Calculated properties

| Formula | System | Method | Remark | Result |
|---|---|---|---|---|
| amorphous SiO2 with 4.1 OH per nm² | MoCl5 adsorbed on a full inhibitor layer of ethanol (bound by EtOH + OH* → C2H5O* + H2O; 3.4 per nm²), less one molecule per cell,, 1.45 nm² cell, gas at 10 Pa | transition-state theory on HSE06-D3(BJ)//r2SCAN+rVV10 | not checked against measurements; one patch of a glass that a learned potential made; the slab has a lower form; with estimated vibrations | log10 of the equilibrium fractional coverage of the molecular (non-dissociated) precursor state at 400 °C, ignoring its reactions -5.6 |
| W(110) (clean surface) | isopropoxodimethylaluminium adsorbed on a full inhibitor layer of bis(dimethylamino)dimethylsilane (bound by SiMe2(NMe2)2 → SiC4H12N* + C2H6N*; 1.3 per nm²), 1.48 nm² supercell, gas pressure 10 Pa | transition-state theory on r2SCAN+rVV10 | not checked against measurements; with estimated vibrations | log10 of the equilibrium fractional coverage of the molecular (non-dissociated) precursor state at 250 °C, ignoring its reactions -8.2 |
| bare Ru(0001) | dichlorobis(cyclopentadienyl)hafnium adsorbed on a full inhibitor layer of butanethiol (bound by BuSH → C4H9S* + ½ H2; 5.7 per nm²), 1.57 nm² cell, gas at 10 Pa | transition-state theory on r2SCAN+rVV10 | not checked against measurements; with estimated vibrations | log10 of the equilibrium fractional coverage of the molecular (non-dissociated) precursor state at 250 °C, ignoring its reactions -9.2 |
| amorphous Si3N4, surface groups: 4.3 NH2/nm² + 4.3 NH/nm² | (cyclopentadienyl)tris(dimethylamido)hafnium adsorbed on a full inhibitor layer of CF3COOH (bound by CF3COOH + NH2* → C2O2F3* + NH3; 3.4 per nm²), 1.16 nm² supercell, gas pressure 10 Pa | transition-state theory on rev-vdW-DF2//r2SCAN+rVV10 | not checked against measurements; one patch of a glass that a learned potential made; the slab has a lower form; with estimated vibrations | log10 of the equilibrium fractional coverage of the molecular (non-dissociated) precursor state at 250 °C, ignoring its reactions -10.5 |